Simulation summary

Calculations on rhombohedral BiCZr6 (#148) (lattice fixed to that of Zr6CSb) with MS-B86bl yield a density of states within about 0.2 eV of the Fermi level of 0.647 states/eV per atom.
With DFT-PBEsol, we obtain for tetragonal AgAlGaPd5 (#107) (lattice fixed to that of MgPd5AlGa) a density of states within about 0.2 eV of the Fermi level of 0.381 states/eV per atom.
Calculations on hexagonal OSc3 (#182) with DFT-PBEsol yield a density of states within about 0.2 eV of the Fermi level of 1.413 states/eV per atom.
With DFT (LDA), we obtain for monoclinic Hf3SSe3Te2 (#8) a density of states within about 0.2 eV of the Fermi level of 0.099 states/eV per atom.
With DFT-PBEsol, we obtain for rhombohedral Cu2NiSn4 (#166) a density of states within about 0.2 eV of the Fermi level of 0.394 states/eV per atom.
Calculations on tetragonal Nb5S2 (#139) with r2SCAN+rVV10 (remark: doubtful) yield a density of states within about 0.2 eV of the Fermi level of 0.625 states/eV per atom.
With DFT-PBEsol, we obtain for Hf5MoRu4 (P4/mmm) a density of states within about 0.2 eV of the Fermi level of 0.461 states/eV per atom, a shear modulus (Hill average) of 95.04 GPa, a Young's modulus (Hill average) of 246.8 GPa, an elastic constant C11 of 360.8 GPa, an elastic constant C12 of 141.5 GPa and an elastic constant C13 of 117.3 GPa.
Calculations on tetragonal AlCu6Zr (#123) with DFT-PBEsol yield a density of states within about 0.2 eV of the Fermi level of 0.572 states/eV per atom.
With DFT-r2SCAN, we obtain for orthorhombic Pd5Zn3 (#65) ((010)-plane biaxial strain: -1.5%) a density of states within about 0.2 eV of the Fermi level of 0.305 states/eV per atom, an energy relative to the unstrained cell of 4.446 meV/atom and a mean in-plane stress, positive in tension of -3.501 GPa.
With PBEsol+D3, we obtain for Cu6GaSb (Pmm2) (+2.25% shear strain between [001] and [100]) a density of states within about 0.2 eV of the Fermi level of 0.270 states/eV per atom.
With LAK, we obtain for tetragonal AgCNi2Ru (#123) (lattice fixed to that of MgRuNi2C) a density of states within about 0.2 eV of the Fermi level of 0.885 states/eV per atom, a spin polarisation near the Fermi level of -44.81 % and a largest spin moment on one atom of 0.255 μB.
Calculations on tetragonal AgPtRu6 (#123) with DFT-r2SCAN yield a density of states within about 0.2 eV of the Fermi level of 1.251 states/eV per atom.
Calculations on hexagonal aluminum (#191) with DFT-PBEsol yield a density of states within about 0.2 eV of the Fermi level of 0.507 states/eV per atom.
With LAK, we obtain for tetragonal Cu3Ni4Zn (#139) ((100)-plane biaxial strain: -2.4%) (remark: doubtful: the average over energy may be far from the value at the Fermi level itself, and can even change the other way) a density of states within about 0.2 eV of the Fermi level of 1.090 states/eV per atom.
Calculations on orthorhombic Co5Ni (#65) (uniaxially strained by -0.8% along [100]) with v2-sregTM yield a density of states within about 0.2 eV of the Fermi level of 1.044 states/eV per atom, a spin polarisation near the Fermi level of -73.84 % and a largest spin moment on one atom of 1.783 μB.
With DFT (LDA), we obtain for monoclinic S2TeZr (#6) ((001)-plane biaxial strain: +1%) a density of states within about 0.2 eV of the Fermi level of 0.066 states/eV per atom.
Calculations on Pt2NbGe2 (I4/mmm) with DFT-r2SCAN yield a density of states within about 0.2 eV of the Fermi level of 0.900 states/eV per atom.
Calculations on orthorhombic lithium nitridoferrate(II) (#71) with SOGGA (remark: doubtful: this method may have relaxed the cell to another structure than the given one) yield a density of states within about 0.2 eV of the Fermi level of 0.506 states/eV per atom, a spin polarisation near the Fermi level of 4.29 % and a largest spin moment on one atom of 1.394 μB.
With WC, we obtain for Pt2Cu2Mn (R-3m) (on the lattice of Pt2Cu2Al) a density of states within about 0.2 eV of the Fermi level of 0.704 states/eV per atom, a spin polarisation near the Fermi level of -32.33 % and a largest spin moment on one atom of 3.527 μB.
With MS2, we obtain for rhombohedral Ca2PtRh3 (#166) (under 2.5 GPa pressure) a density of states within about 0.2 eV of the Fermi level of 0.702 states/eV per atom.
Calculations on tetragonal InPd6V (#123) with DFT-r2SCAN yield a density of states within about 0.2 eV of the Fermi level of 0.618 states/eV per atom, a spin polarisation near the Fermi level of 37.88 %, a shear modulus (Hill average) of 65.04 GPa, a Young's modulus (Hill average) of 173.1 GPa, an elastic constant C11 of 226.4 GPa and an elastic constant C12 of 150.6 GPa.
With DFT-HSE06, we obtain for rhombohedral C5Hf2Nb2W (#160) ((0001)-plane biaxial strain: +1.6%) a density of states within about 0.2 eV of the Fermi level of 0.198 states/eV per atom, an energy relative to the unstrained cell of 11.43 meV/atom and a mean in-plane stress, positive in tension of 9.895 GPa.
Calculations on tetragonal Al2Co3W (#123) with DFT-r2SCAN yield a density of states within about 0.2 eV of the Fermi level of 0.402 states/eV per atom.
Calculations on triclinic Ag5Al4 (#2) (uniaxially strained by +1.5% along [001]) with DFT-r2SCAN yield a density of states within about 0.2 eV of the Fermi level of 0.209 states/eV per atom, an energy relative to the unstrained cell of 1.429 meV/atom and a uniaxial stress, positive in tension of 2.015 GPa.
Calculations on rhombohedral Cu2NiSn (#160) (under 2.5 GPa pressure) with DFT (LDA) yield a density of states within about 0.2 eV of the Fermi level of 0.415 states/eV per atom.
Calculations on trigonal Pt2S2Se4Sn (#156) (uniaxially strained by -0.75% along [0001]) with SOGGA11 yield a density of states within about 0.2 eV of the Fermi level of 0.081 states/eV per atom.
With optPBE-vdW, we obtain for monoclinic Ag2NiSn4 (#12) a density of states within about 0.2 eV of the Fermi level of 0.419 states/eV per atom.
Calculations on hexagonal C2GaGeMo4 (#187) with AM05 yield a density of states within about 0.2 eV of the Fermi level of 0.524 states/eV per atom.
With DFT-r2SCAN, we obtain for orthorhombic Co2Ni4PdPt (#47) (uniaxially strained by -1% along [100]) (remark: doubtful: the cells may be in different spin or electronic states, so their differences needn't come from the stated change) a density of states within about 0.2 eV of the Fermi level of 0.987 states/eV per atom, a spin polarisation near the Fermi level of -73.39 % and a largest spin moment on one atom of 2.080 μB.
Calculations on Zr3CrAl3Si2 (P-62m) with PBEsol+SOC yield a density of states within about 0.2 eV of the Fermi level of 0.685 states/eV per atom, a largest spin moment on one atom of 1.493 μB and a largest orbital moment on one atom, in size of 0.016 μB.
Calculations on In2AlP2Sb (P-3m1) with optB88-vdW yield a density of states within about 0.2 eV of the Fermi level of 0.393 states/eV per atom.
Calculations on trigonal Ir3Si2 (#164) ((0001)-plane biaxial strain: -1%) with LDA (VWN) yield a density of states within about 0.2 eV of the Fermi level of 0.209 states/eV per atom.